Computed values

[r²SCAN] tetragonal CaF4Mg (space group P4/nbm): 2p orbital population per F atom (occupied states) = 5.8, barycentre of the filled part of the F 2p band referenced to the valence band edge Ev = -1.21 eV
[r²SCAN] monoclinic Fr4O17Pa3Si4 (space group C2/m): DOS(EF) (with SOC) = 0.38 per eV per atom